| Compound | Symmetry | Method | Calculated band gap [eV] |
|---|---|---|---|
| triclinic Li2(NH3)8Te2 | P-1, triclinic | hybrid DFT (HSE06) | 2.39 |